Compound  Case  Method  Remark  Result
clean (100)-oriented TiN surface  reaction HBpin → C6H12BO2* + H* (by C-H scission, with the H going to the surface's N; HBpin = pinacolborane), 1.16 nm² of surface per supercell  rev-vdW-DF2//r2SCAN+rVV10  not checked against measurements  energy of the adsorbed products relative to the separated reactants -0.17 eV
amorphous InGaZnO4  O atom (neighbours Ga at 1.83 Å (which has 5 O), In at 2.08 Å (6 O), In at 2.25 Å (6 O)), defect-free, quenched sample 3, 1 eV broadening, energy scale calibrated to ZnO's measured peak  r2SCAN with a full core hole  not checked against measurements; a learned potential made the glass  O K-edge absorption cross section at the 1st of 3 peaks 1.25 Mb; O K-edge absorption cross section at the 2nd of 3 peaks 0.59 Mb; O K-edge XAS peak height (absolute cross section, 3rd of 3 peaks) 0.58 Mb
a free-standing (0001) film of 6 cation layers cut from wurtzite (P63mc) AlN  2×2 cell, with 4 × (F⁻ added on the positive face and H⁺ added on the negative face) per 33 Å² cell  r2SCAN+rVV10  not checked against measurements  effective coordination number in cation layer 1, counted from the positively polarized surface 5.1; effective coordination number in cation layer 2, counted from the positively polarized surface 3.9; effective coordination number in cation layer 3, counted from the positively polarized surface 4.0; effective coordination number in cation layer 4, counted from the positively polarized surface 4.0; effective coordination number in cation layer 5, counted from the positively polarized surface 3.9; effective coordination number in cation layer 6, counted from the positively polarized surface 4.0
Si atom adsorbed on the Si termination of CrB-type ZrSi(010)  bulk-truncated surface, most stable termination  RPBE + transition-state theory with r2SCAN vibrations  the same calculation in r2SCAN missed its lab check on pure metals' adatoms  log₁₀(D_∥ / cm² s⁻¹) of the defect at 300 °C, parallel to [001] -9.9; log10 of the surface-layer thickness–diffusivity product for mass transport (δD, cm^3 s^-1), 100 °C, along [001], at exact stoichiometry -28.0; log10 of the surface-layer thickness–diffusivity product for mass transport (δD, cm^3 s^-1), 300 °C, along [001], at exact stoichiometry -21.6; log10 of the surface-layer thickness–diffusivity product for mass transport (δD, cm^3 s^-1), 400 °C, along [001], at exact stoichiometry -19.8